[LAK] ZrSi2 (space group Cmcm): aggregate shear modulus = 99.7 GPa, polycrystalline elastic modulus E = 238 GPa, isotropic Poisson's ratio = 0.192, elastic stiffness c11 = 245 GPa, elastic stiffness c12 = 77.3 GPa, elastic stiffness c13 = 84.1 GPa; vs experiment: Young's modulus = 259.97 GPa, Poisson's ratio = 0.22
[rVV10] cubic mercuric telluride (space group F-43m): elastic stiffness c33 = 43.3 GPa, elastic stiffness c44 = 16.5 GPa, elastic stiffness c66 = 16.5 GPa; vs experiment: C44 = 20.4 GPa (single crystal, 290 K)